Simulation summary

tetragonal Cl2CsISn (P4/mmm) was studied in GGA-PBEsol, where its bulk modulus K equals 23 GPa.